DFT results

Cs2GeTe3 in Cmc2_1 was studied in HSE06, where its theoretical VBM–CBM gap equals 1.92 eV.
ZrPdAl in Amm2 was studied in GGA-PBEsol, where its theoretical VBM–CBM gap equals 0.00 eV.
Pr2Pt4Zn3 in Cmce was studied in r²SCAN+rVV10 (remark: 4f levels left out), where its theoretical VBM–CBM gap equals 0.00 eV.
SrAl2SiO3N2 in P2_12_12_1 was studied in DD-r²SCANH with spin-orbit coupling, where its theoretical VBM–CBM gap equals 6.77 eV.
kesterite Ag2ZnGeS4 was studied in DD-RSH-CAM with spin-orbit coupling, where its theoretical VBM–CBM gap equals 2.66 eV. In the lab, Ag2ZnGeS4 (phase not stated) shows a band gap of 2.5 eV (powder).
CuBe2GaTe4 in I-4 was studied in DD-r²SCANH with spin-orbit coupling, where its theoretical VBM–CBM gap equals 1.45 eV.
SrBiO3 in P21/c was studied in HSE06 with spin-orbit coupling, where its theoretical VBM–CBM gap equals 1.06 eV.
AgCuHgSnTe4 in I-4 was studied in HSE06, where its theoretical VBM–CBM gap equals 0.28 eV.